First-principles data

La<sub>2</sub>Mo<sub>2</sub>O<sub>7</sub> in Pnnm, neutral La-site vacancy, La-rich growth conditions / r2SCAN+U / total moment difference (final − initial): 3 Bohr magnetons
HfO<sub>2</sub> in Pca2<sub>1</sub>, neutral Hf-site vacancy, Hf-rich growth conditions / r2SCAN meta-GGA / total moment difference (final − initial): 0.0 Bohr magnetons